Crystal	Symmetry	Functional	Shear modulus [GPa]	Elastic modulus [GPa]	Negative ratio of transverse to axial strain	ρ_calc [g/cm^3]	Modulus of hydrostatic compression [GPa]	A_U	expt.
Sr2Ni4GaGe3	P-4m2	r2SCAN	40.4	106	0.31	6.70	93.5	0.77	-
Cs2LiVS4	Fddd	r2SCAN+rVV10	7.8	20.4	0.31	3.13	17.2	1.6	-
W7Mo	R-3m	r2SCAN	155	400	0.29	18.1	314	0.05	-
MnFeAl4	P4/mmm	r2SCAN	90.2	215	0.19	4.54	116	2.0	-
NaEr(PO4)F	C2/m	r2SCAN	56.7	147	0.30	5.38	122	1.5	-
TiFeCoGa	F-43m	r2SCAN	137	339	0.24	8.09	214	0.04	-
HoCoIn5	P4/mmm	r2SCAN	40.7	104	0.28	8.69	78.3	0.07	-
Sc9ZrAl2	P4/mmm	r2SCAN	35.3	89.4	0.27	3.35	63.3	1.5	-
MnCo2	P-3m1	r2SCAN	84.0	215	0.28	8.08	162	1.9	-
Sr2MgRh2	Immm	r2SCAN	25.4	66.4	0.31	5.64	56.4	0.34	-
DyMg2Cu9	P6_3/mmc	r2SCAN	47.3	125	0.32	7.64	114	0.05	-
Zr(C2O4)(OH)2	C2/c	r2SCAN	28.8	74.8	0.30	3.16	48.0	3.8	-
La8GeSe7	Fm-3m	r2SCAN+rVV10	38.7	98.7	0.28	6.33	73.4	2.2	-
ferric arsenate	P3_121	r2SCAN+U	14.9	37.4	0.25	3.66	24.3	0.68	FeAsO4 (monoclinic, P21/c): density = 4.32 g/cm³ (single crystal, specific gravity)
Ba5SeS4	Immm	r2SCAN+rVV10	25.9	65.3	0.26	4.45	45.3	0.99	-
CsK2Yb(PO4)2	P-3m1	r2SCAN	36.2	91.0	0.26	4.38	57.2	1.3	-